Calculated properties

SG4 run on Pd8Al in I4/mmm finished: calculated energy band gap = 0.00 eV
HSEsol run on (10-10)-oriented Sc2Pd3Al surface in P-3m1, film 11.7 angstroms in thickness finished: calculated energy band gap = 0.00 eV
HISS run on Sr2PtZn in P21/m, (100) surface, 17.3 Å film finished: calculated energy band gap = 0.00 eV
r2SCAN-L run on Ti2MnIn in P4/mmm finished: calculated energy band gap = 0.00 eV
r2SCAN+rVV10 run on La4AgAl in P4/mmm, (110) surface, 5.4 Å film finished: calculated energy band gap = 0.00 eV
DFT-r2SCAN run on TiW6 in R-3 finished: calculated energy band gap = 0.00 eV
HSEsol run on Au5Cu in P-62m finished: calculated energy band gap = 0.00 eV
HSE12s run on NbO2 in P21/c finished: calculated energy band gap = 1.27 eV; vs experimental value: NbO2 (I41/a): band gap = 0.88 eV
DFT-PBEsol run on (110)-oriented La3PdZn surface in C2/m, film 10.4 angstroms in thickness finished: calculated energy band gap = 0.00 eV
mBEEF run on Sc3SiSe in P21/m, (001) surface, 15.1 Å film finished: calculated energy band gap = 0.00 eV
AM05 run on (100)-oriented FePt2Ni surface in I-4m2, film 7.4 angstroms in thickness finished: calculated energy band gap = 0.00 eV
HISS run on (110)-oriented MgSO4 surface in I41/amd, film 4.7 angstroms in thickness finished: calculated energy band gap = 7.90 eV